| Crystal | System | Theory | Remark | Result |
|---|---|---|---|---|
| surface reaction SiH(CH₃)₃_ads → Si(CH₃)₃_ads + H_ads on Mo(110) with 5.3 × 10¹⁴ cm⁻² of preadsorbed Br | 1.12 nm² surface supercell | rev-vdW-DF2 | the layer rearranges into a higher form than its reference, and a lower one may exist | Si-H distance in the transition state (breaking bond) 1.68 Å; magnitude of the transition state's imaginary frequency (rigid slab) 89 cm-1; net Bader charge on the adsorbate in the transition state -0.16 e; zero-point correction to the forward barrier -0.03 eV |
| H loss from SiH₄* to give SiH₃* and H* on the Si-terminated (112) facet of tetragonal-phase MoSi₂ already carrying 6.5 Br adatoms per nm² | 1.24 nm² surface supercell | rev-vdW-DF2 | the layer has a lower arrangement that the search missed; the surface itself rearranges; the layer rearranges into a higher form than its reference, and a lower one may exist | Si-H distance in the transition state (breaking bond) 1.69 Å; magnitude of the transition state's imaginary frequency (rigid slab) 125 cm-1; net Bader charge on the adsorbate in the transition state -0.04 e; zero-point correction to the forward barrier -0.03 eV |
| bond scission in adsorbed SiH₂Cl₂ yielding SiHCl₂* + H* on the Ni/Si termination of NiSi(010) (Miller indices for b < a < c) | - | rev-vdW-DF2 | the barrier may be far too high, as the path may not begin at the reactant's lowest pose | Si-H distance in the transition state (breaking bond) 2.03 Å; magnitude of the transition state's imaginary frequency (rigid slab) 132 cm-1; net Bader charge on the adsorbate in the transition state -0.95 e; zero-point correction to the forward barrier 0.00 eV |
| splitting of adsorbed SiH₃CH₃ into adsorbed SiH₂CH₃ and one hydrogen adatom on Si-terminated NiSi₂(111) with silicon predeposited at an areal density of 15.6 atoms/nm² | 1.15 nm² surface supercell | rev-vdW-DF2 | - | Si-H distance in the transition state (breaking bond) 1.79 Å; magnitude of the transition state's imaginary frequency (rigid slab) 525 cm-1; net Bader charge on the adsorbate in the transition state -0.22 e; zero-point correction to the forward barrier -0.09 eV |
| H loss from SiH₂I₂* to give SiHI₂* and H* on the Si-terminated (112) facet of tetragonal-phase WSi₂ already carrying 12.9 O adatoms per nm² | 1.24 nm² surface supercell | rev-vdW-DF2 | the surface itself rearranges; may include a further rebuilding of the surface | Si-H distance in the transition state (breaking bond) 2.14 Å; magnitude of the transition state's imaginary frequency (rigid slab) 1032 cm-1; net Bader charge on the adsorbate in the transition state -0.33 e; zero-point correction to the forward barrier -0.07 eV |
| the reaction Si2H6* + Cl* → SiH3SiH2* + HCl* on Ru/Si-terminated CsCl-type RuSi(110) precovered with 7.2 Cl per nm² | 0.97 nm² cell | rev-vdW-DF2 | the barrier may be far too high, as the path may not begin at the reactant's lowest pose; the layer rearranges into a higher form than its reference, and a lower one may exist | Si-H distance in the transition state (breaking bond) 2.20 Å; H-Cl distance in the transition state (forming bond) 1.55 Å; magnitude of the transition state's imaginary frequency (rigid slab) 656 cm-1; net Bader charge on the adsorbate in the transition state 0.12 e; zero-point correction to the forward barrier -0.06 eV |